compound & symmetry & case & method & remark & result \\
\hline
Pt3AuZn2 & P4/mmm & neutral Pt vacancy (next to 4 Au, 4 Pt and 4 Zn), 24-atom cell & r2SCAN+rVV10 & - & density of states within about 0.4 eV of the Fermi level 0.302 states/eV per atom \\
SnGe5C2 & Cm & - & DFT (LDA) & - & density of states within about 0.4 eV of the Fermi level 0.052 states/eV per atom \\
Y2ZnAl & P4/mmm & neutral Y vacancy, 32-atom cell & HSE12s & - & density of states within about 0.4 eV of the Fermi level 0.566 states/eV per atom \\
Pt$_{6}$CrY & P4/mmm & - & DFT-PBEsol & - & density of states within about 0.4 eV of the Fermi level 0.948 states/eV per atom; spin polarisation near the Fermi level 45.05 %; largest spin moment on one atom 2.567 μB \\
GaPdLa & P$\bar{6}$2m & - & HISS & - & density of states within about 0.4 eV of the Fermi level 0.481 states/eV per atom \\
V$_{2}$WNbO$_{8}$ & Cm & N substitutional on O (site 4 of 8), 1 out of 24 & hybrid DFT (HSE06) & - & density of states within about 0.4 eV of the Fermi level 0.082 states/eV per atom; spin polarisation near the Fermi level 69.57 %; net spin moment of the cell 14 μB; largest spin moment on one atom 1.880 μB \\
HfZr3Ta2N6 & Cm & - & HISS & - & density of states within about 0.4 eV of the Fermi level 0.265 states/eV per atom \\
Au2CuIn2Sn & P-4m2 & - & hybrid DFT (HSE06) & - & density of states within about 0.4 eV of the Fermi level 0.314 states/eV per atom \\
Sn$_{2}$FeBa$_{3}$O$_{9}$ & P$\bar{3}$m1 & neutral O self-interstitial, periodic cell with 30 atoms & hybrid DFT (HSE06) & doubtful: the cells may differ in a second way, such as a distortion that only some of them made, so their differences needn't come from the stated change & density of states within about 0.4 eV of the Fermi level 0.004 states/eV per atom; largest spin moment on one atom 3.492 μB \\
Ti2Ag & I4/mmm & Na substituting for Ag, 20% Na & OFR2 & - & density of states within about 0.4 eV of the Fermi level 0.822 states/eV per atom \\
Ti2WMoTe8 & Pmm2 & neutral Li interstitial, 24-atom cell & r2SCAN-L & - & density of states within about 0.4 eV of the Fermi level 0.584 states/eV per atom \\
Al$_{2}$Cu$_{2}$PtIrTi$_{2}$ & P$\bar{4}$m2 & - & DFT (r2SCAN) & - & density of states within about 0.4 eV of the Fermi level 0.501 states/eV per atom \\
Zr4AlC2Sb & P-6m2 & neutral Al-on-Zr antisite (site 2 of 2), 32-atom cell & r2SCAN+D3(BJ)-ATM+SOC & - & density of states within about 0.4 eV of the Fermi level 0.403 states/eV per atom \\
ZnRhSb & F$\bar{4}$3m & Bi substitutional on Sb, 1 out of 8 & r2SCAN+rVV10+SOC & - & density of states within about 0.4 eV of the Fermi level 0.516 states/eV per atom \\
Cu$_{6}$CaSi$_{2}$ & P4/mmm & Pb substitutional on Si, 1 out of 8 & hybrid DFT (HSE06) & - & density of states within about 0.4 eV of the Fermi level 0.233 states/eV per atom \\
Al$_{3}$AuSc$_{2}$ & R$\bar{3}$m & neutral Al antisite on the Sc site, periodic cell with 24 atoms & hybrid DFT (HSE06) & - & density of states within about 0.4 eV of the Fermi level 0.497 states/eV per atom \\